Calculated properties

Formula  Case  Functional  Density (ρ) [g/cm³]  Effective frequency of the polar lattice vibrations [cm-1]
polar Pca2₁ phase of HfO2 with 25 cat.% Zr  zero stress, one Hf24Zr8O64 special quasirandom structure (SQS)  r²SCAN+rVV10  9.410  311